Calculated properties

Fe₇Co [Pmmm, orthorhombic] by r2SCAN => polycrystalline longitudinal sound velocity 5.940 km s⁻¹, transverse wave speed cT in a polycrystalline solid 3.101 km s⁻¹, ΘD (elastic) 456.2 K